With ωB97M-V/SMD//B3LYP-D4, we obtain for the aqueous cleavage of the Si-O bond of Si(CH(CH3)2)(OH)2-OSiH3 (a cluster model of a low-k film or a silane's monolayer) by water (associative reaction in pure water with 3 more waters included explicitly) (remark: this method missed its lab check; in ωB97M-V/SMD it lies below a neighboring minimum, so is no barrier from that side) a Gibbs energy of the first transition state relative to the separated reactants (Si-O forms and 2 H transfers, 25 °C) of 107.0 kJ/mol and a Gibbs energy of the second transition state relative to the separated reactants (Si-O breaks and H transfer, 25 °C) of 103.7 kJ/mol.